Calculated properties

DFT (r2SCAN) run on Cr3Ge (Fm-3m, cubic), (111) in-plane biaxial strain of +1% finished: magnetic moment = 0.50 μB/atom
r2SCAN+rVV10 run on Ti3Co2Cu2 (I4/mmm, tetragonal) finished: magnetic moment = 0.21 μB/atom
AM05 run on CrNi6Al (P4/mmm, tetragonal), using the CrNi6Sn cell parameters finished: magnetic moment = 0.18 μB/atom
v2-sregTM run on FeNi5As (P4/mmm, tetragonal), at 7.5 GPa finished: magnetic moment = 0.69 μB/atom
DFT (PBEsol) run on NaFeS2 (I-42d), on the lattice of AgFeS2 finished: magnetic moment = 0.00 μB/atom
DFT (PBEsol) run on Mn3ZnSeTe3 (P3m1, trigonal) finished: magnetic moment = 1.85 μB/atom
DFT (r2SCAN) run on CsRbV2F8 (P4/nmm, tetragonal) finished: magnetic moment = 0.00 μB/atom
DFT (PBEsol) run on Mn5SeTe4 (I-4m2), spins alternating (100) planes finished: magnetic moment = 0.00 μB/atom
DFT (PBEsol) run on Bi2RuAlO6 (R-3, rhombohedral), (0001) in-plane biaxial strain of +0.5% finished: magnetic moment = 0.10 μB/atom
HISS run on Ti2TaV3C4 (P-3m1, trigonal), at 12 GPa (remark: doubtful: the cell isn't fully relaxed) finished: magnetic moment = 0.29 μB/atom
BLYP run on TiIrCoCu (Pmmm, orthorhombic) finished: magnetic moment = 0.16 μB/atom
DFT (r2SCAN) run on URu2Si2 (I4/mmm, tetragonal) (remark: not the ground state) finished: magnetic moment = 0.46 μB/atom
r2SCAN-L run on hexagonal Fe3Ge finished: magnetic moment = 1.64 μB/atom [lab value: saturation moment per atom 1.65 μB (ε (hexagonal))]
hybrid DFT (HSE06) run on Na2AuCoO4 (Pm, monoclinic), (100) in-plane biaxial strain of -2% finished: magnetic moment = 0.00 μB/atom
DFT (PBEsol) run on RhCoHgAl (F-43m, cubic), using the RhCoZnAl cell parameters finished: magnetic moment = 0.00 μB/atom
PBEsol+SOC run on U3O8 (Cmmm), +2.25% biaxial strain in the (010) plane (remark: doubtful) finished: magnetic moment = 0.10 μB/atom
DFT (r2SCAN) run on FeO (I4/mmm, tetragonal), using the FeN cell parameters finished: magnetic moment = 0.00 μB/atom
SCAN+rVV10 run on FePt4Zn (P4/mmm, tetragonal), (001) in-plane biaxial strain of -3% finished: magnetic moment = 0.61 μB/atom
optPBE-vdW run on Ca2CrO4 (I4/mmm, tetragonal), shear strain of +1.5% between the [110] and [001] directions finished: magnetic moment = 0.28 μB/atom
v2-sregTM run on B20 MnSi (P213), at 10 GPa finished: magnetic moment = 0.50 μB/atom [lab value: MnSi (P213) at ambient pressure: saturation moment per atom 0.2 μB (magnetization measurement)]
DFT (PBEsol) run on CoNi5 (P4/mmm), +0.5% biaxial strain in the (001) plane finished: magnetic moment = 0.79 μB/atom
r2SCAN+D3(BJ) run on VCl3 (C2/m, monoclinic) finished: magnetic moment = 0.50 μB/atom
r2SCAN+rVV10 run on C6H16CoN10O8 (P-1, triclinic), (001)-plane biaxial strain: +3.6%, cell clamped out of plane finished: magnetic moment = 0.07 μB/atom
DFT (r2SCAN) run on Mg2NiO3 (P-3m1, trigonal) finished: magnetic moment = 0.33 μB/atom